Simulation summary

Task: estimate the r2SCAN meta-GGA result for orthorhombic Sc$_3$Ru (Cmcm, orthorhombic).
Answer: elastic constant (C11) 94.9 GPa, elastic constant (C12) 68.7 GPa, elastic constant (C13) 61.3 GPa, elastic constant (C22) 95.0 GPa, elastic constant (C23) 44.1 GPa and elastic constant (C33) 130 GPa